Calculated properties

Compound  Symmetry  System  Theory  Remark  Result
orthorhombic Ir2CoNiRh2Al8  Imm2  -  hybrid DFT (HSE06)  -  formation energy per atom -0.88 eV per atom
tetragonal lanthanum cobalt silicide (LaCoSi3)  I4mm  -  DFT (r2SCAN)  -  unit-cell edge length a 4.166 Å; cell length c 9.636 Å; D_calc 5.603 g/cm^3; average nearest-neighbor distance ⟨dNN⟩ 2.438 Å; shortest interatomic distance d_min 2.281 Å
TiNb2B2  P4/mbm  -  DFT (r2SCAN)  -  density of states within about 0.2 eV of the Fermi energy 0.665 states/eV per atom
rhombohedral ordered K0.8Na0.2At  R-3m  tellurium on the astatine site (site 2 of 3), substituted fraction x = 1/15  DFT (r2SCAN)  -  total magnetic moment per cell 1 μB; max. atomic spin moment ms 0.745 μB
monoclinic Pd2In intermetallic  C2/m  (110) facet, thickness t = 3.7 Å  hybrid DFT (HSE06)  doubtful  density of states within about 0.2 eV of the Fermi energy 0.223 states/eV per atom
ZrCoPt2  P4/mmm  Ir substituting for Pt, 1 in 16  PBEsol+DMFT  -  largest long-lived d-shell local moment in the paramagnetic state 0.649 μB; maximum equal-time d-shell moment 1.537 μB
hexagonal aluminum boride (AlB2)  P6/mmm  cobalt on the aluminum site, substituted fraction x = 1/18  DFT (r2SCAN)  doubtful  energy of substitution 0.00 eV
tetragonal Y3PdAg2 intermetallic  P4/mmm  -  DFT-PBEsol  -  C33 116.0 GPa; C44 34.94 GPa; polycrystalline Poisson's ratio ν (Hill average) 0.335; polycrystalline longitudinal elastic wave velocity vl 4.110 km s⁻¹; polycrystalline transverse sound velocity 2.047 km s⁻¹; Debye characteristic temperature from elastic data 243.2 K
rhombohedral Mg2SeI2  R-3m  two-dimensional crystal, number of layers: 1  HSE06+D3  -  average electron effective mass 0.30 m_0
Sc3Pd2Al3Ga  P-6  -  DFT-PBEsol  doubtful: the cell and its end members may not have kept one structure  mixing enthalpy with respect to P-6 Sc3Pd2Ga4 and P-6 Sc3Pd2Al4 -39.49 meV per atom
Ba6PtNi  P-31c  -  DFT-PBEsol  -  formation energy per atom -0.22 eV per atom
monoclinic Ga2TeSe4  C2/m  -  PET-OMAD-S+D3(BJ) (machine-learned potential)  -  Hill-averaged shear modulus GH 20.81 GPa; Young's modulus (Voigt–Reuss–Hill average) 51.02 GPa; maximum zone-centre phonon frequency ω_max of the modelled cell 297.3 cm^-1; polycrystalline Poisson's ratio ν (Hill average) 0.226
hexagonal lanthanum zirconium nickel boride (LaZrNi8B2)  P6/mmm  copper on the nickel site (12-fold site), substituted fraction x = 1/24  DFT-PBEsol  -  density of states within about 0.4 eV of the Fermi energy 0.611 states/eV per atom
stibnite Sb2S3  -  palladium on the antimony site (5-fold site), substituted fraction x = 1/16  hybrid DFT (HSE06)  doubtful: it includes the strain energy of another functional's geometry  energy of substitution 0.72 eV
hexagonal SmAgPb intermetallic  P63mc  (10-10) facet, thickness t = 8.5 Å  DFT-PBEsol  -  surface energy γ 1.09 J m⁻²
cubic Ir7Ni intermetallic  Fm-3m  platinum on the nickel site, substituted fraction x = 1/4  MACE-MPA-0 (machine-learned potential)  -  energy of substitution 0.10 eV